Computed values

1. α-cristobalite SiO2(101) with 4.9 single silanols per nm², reaction O-SiH(NMe2)2* + H2O → O-SiH(NMe2)(OH)* + HNMe2 (co-reactant's ligand exchange; following O-H* + SiH(NMe2)3 → O-SiH(NMe2)2* + HNMe2; the grafted Si is bonded to one O of the surface), 1.63 nm² cell: r²SCAN+rVV10 d(Si–O) at the TS (bond formed) 2.09 Å, d(H–O) at the TS (bond formed) 1.59 Å, d(H–N) at the TS (bond formed) 1.17 Å, TS bond length of the shorter of the two O–H bonds that are cleaved 1.01 Å, transition-state interatomic distance of the O–H bond broken in the reaction, larger of two values 1.32 Å, d(Si–N) at the TS (bond cleaved) 1.85 Å
2. Mo in place of one Pt atom in the top plane of the Pt(111) surface: rev-vdW-DF2 (remark: this method missed its lab check on pure metals) Mo_Pt defect formation energy with chemical potentials from solid Mo and solid Pt -0.82 eV, energy of segregation from the corresponding site 4.6 Å deep to this site (negative if favorable) 1.00 eV